Computed values

compound	space group	functional	ΔE_mix vs. Pmm2 Al₄AsBi₃ and Pmm2 In₄AsBi₃ [meV/atom]
orthorhombic Al₂In₂AsBi₃	Pmm2, no. 25	HSE06 hybrid DFT	7.269